Simulation summary

Crystal  Space group  Case  Functional  Result
TaNi5PtTe2  C2/m  -  r2SCAN  V/N 16 Å³/atom
Pt2BiSb  No. 187  -  r2SCAN+rVV10  E_form -0.3 eV atom⁻¹
Li2Mo3Te4  No. 2  no spin  r2SCAN+rVV10  density 6.72 g/cm^3; cohesive energy Ec 4.03 eV atom⁻¹
Lu7GeNb7WO32  No. 3  -  r2SCAN  E_form -3.2 eV atom⁻¹
Cs2ZnBe2Te4  No. 72  -  r2SCAN+rVV10  compression modulus 25 GPa
Mn2CoAs3  No. 194  -  r2SCAN  shear modulus of elasticity 51 GPa; modulus of elasticity in tension 130 GPa
CaRh2Si2  No. 139  (105) surface plane  r2SCAN  vacuum work function 3.4 eV
ZnBe4O5  No. 4  -  r2SCAN  V/N 8 Å³/atom